TaZrScO6 in P4_2nm, +1.2% biaxial strain in the (001) plane
functional: B1WC
computed lowest direct bandgap: 4.834 eV

SnCaF6 in P312, at 8 GPa
functional: QSGW
computed lowest direct bandgap: 11.96 eV